DFT results

## low-density a-InGaZnO₄ (ρ = 4.75 g/cm³), O atom (bonded to 1 Ga and 2 Zn; 2.74 Å from the defect) at an O vacancy (charge +2; the missing O was bonded to 1 In, 1 Ga and 1 Zn; nearest metals Zn at 2.0 Å, In at 2.3 Å, Ga at 2.9 Å, Zn at 3.2 Å and Ga at 3.3 Å)
r2SCAN meta-GGA results
remark: such values missed their lab check; a learned potential made the glass
¹⁷O C_Q: 5.38 MHz
asymmetry parameter of the nuclear quadrupole interaction: 0.41